First-principles data

[r²SCAN] amorphous Hf49Y33Si18 oxide (remark: a learned potential made the glass): static dielectric constant = 15.701
[r2SCAN+rVV10] non-crystalline Hf–Al–Zr–O (17.1 at.% Hf, 14.3 at.% Al, 4.3 at.% Zr and 64.3 at.% O) (remark: a learned potential made the glass): harmonic heat capacity (100 K) = 0.134 J/(g K), harmonic heat capacity (150 K) = 0.212 J/(g K), harmonic heat capacity (200 K) = 0.277 J/(g K), harmonic heat capacity (250 K) = 0.328 J/(g K), harmonic heat capacity (300 K) = 0.366 J/(g K), harmonic heat capacity (400 K) = 0.416 J/(g K)